formula	theory	remark	electronic dielectric constant εel	static dielectric constant (electronic + ionic)
amorphous Sn76In24 oxide	r²SCAN+rVV10	a learned potential made the glass	4.46	16.2
glassy Si₃₆.₂Al₅.₄O₁₄N₄₄.₄	r²SCAN+rVV10	a learned potential made the glass	3.72	7.99
glassy Si-Hf-Y-O (cation ratio Si:Hf:Y = 47:32:21)	r²SCAN+rVV10	a learned potential made the glass	3.23	11.3
glassy Al-Si-O (cation ratio Al:Si = 64:36)	r²SCAN+rVV10	a learned potential made the glass	2.59	6.73
glassy Hf-Lu-O (cation ratio Hf:Lu = 64:36)	r²SCAN+rVV10	a learned potential made the glass	4.21	19.4
glassy germanium-tellurium-selenium (34 at.% Ge, 53 at.% Te and 13 at.% Se)	r²SCAN+rVV10	a learned potential made the glass	15.7	27.0
amorphous B55C33N12 at 3.109 g/cm³	r²SCAN+rVV10	a learned potential made the glass; the glass is under strong stress	12.4	18.1
glassy Sn-Ga-Zr-O (cation ratio Sn:Ga:Zr = 73:21:6)	r²SCAN+rVV10	a learned potential made the glass	4.27	15.8
glassy Bi-Ga-Te-O (cation ratio Bi:Ga:Te = 46:40:14)	r²SCAN+rVV10	a learned potential made the glass	4.42	19.6
glassy Si₃₅.₅Mg₅.₃O₂₄.₉N₃₄.₃	r²SCAN+rVV10	a learned potential made the glass	3.28	7.12
amorphous As15Ge7Se78	r²SCAN+rVV10	a learned potential made the glass	7.36	9.39
glassy Al₁₈.₆Si₁₈.₆O₅₇.₇N₅	r²SCAN+rVV10	a learned potential made the glass	2.60	6.40
amorphous As37Se63	r²SCAN+rVV10	a learned potential made the glass	8.15	11.2
glassy Hf-Al-La-Zr-O (cation ratio Hf:Al:La:Zr = 46:26:15:13)	r²SCAN+rVV10	a learned potential made the glass	4.02	18.1
glassy Zr-Al-O (cation ratio Zr:Al = 67:33)	r²SCAN+rVV10	a learned potential made the glass	4.17	18.8
amorphous Hf52Si32La16 oxide	r²SCAN+rVV10	a learned potential made the glass	3.62	14.3
glassy Si₀.₅₁₄N₀.₄₈₆:H (30 at.% H, 2.530 g/cm3)	r²SCAN+rVV10	a learned potential made the glass	4.44	7.85
glassy B₀.₅N₀.₅:H (24 at.% H, 3.210 g/cm3)	r²SCAN+rVV10	a learned potential made the glass; the glass is under strong stress	4.87	8.33
glassy Si-Ge-Al-O (cation ratio Si:Ge:Al = 71:15:14)	r²SCAN+rVV10	a learned potential made the glass	2.28	4.46
glassy Al₃NO₃	r²SCAN+rVV10	a learned potential made the glass	3.20	9.18
glassy Hf-Ba-La-O (cation ratio Hf:Ba:La = 40:34:26)	r²SCAN+rVV10	a learned potential made the glass	3.91	19.1
glassy Si₃₆.₂B₆.₄O₈.₆N₄₈.₈	r²SCAN+rVV10	a learned potential made the glass	3.86	7.89
glassy Al-Sr-Si-O (cation ratio Al:Sr:Si = 64:27:9)	r²SCAN+rVV10	a learned potential made the glass	2.73	9.01
glassy Ti-Ta-Si-Ba-O (cation ratio Ti:Ta:Si:Ba = 42:40:11:7)	r²SCAN+rVV10	a learned potential made the glass	4.37	19.2
amorphous Zr95Ti5 oxide	r²SCAN+rVV10	a learned potential made the glass	4.98	27.6
glassy In-Zn-Al-O (cation ratio In:Zn:Al = 56:28:16)	r²SCAN+rVV10	a learned potential made the glass	4.18	18.1
glassy Y/La-doped HfO₂ (18 cation % Y and 6 cation % La)	r²SCAN+rVV10	a learned potential made the glass	4.35	22.2
glassy IGO (In:Ga = 79:21)	r²SCAN+rVV10	a learned potential made the glass	4.37	18.7
glassy germanium-tellurium-selenium (49 at.% Ge, 11 at.% Te and 40 at.% Se)	r²SCAN+rVV10	a learned potential made the glass	13.5	25.2
glassy Hf-La-Sr-O (cation ratio Hf:La:Sr = 58:34:8)	r²SCAN+rVV10	a learned potential made the glass	4.17	22.3
glassy In-Ge-Sn-W-O (cation ratio In:Ge:Sn:W = 55:21:14:10)	r²SCAN+rVV10	a learned potential made the glass	4.02	14.1
glassy Si-Al-Ca-O (cation ratio Si:Al:Ca = 41:38:21)	r²SCAN+rVV10	a learned potential made the glass	2.56	7.28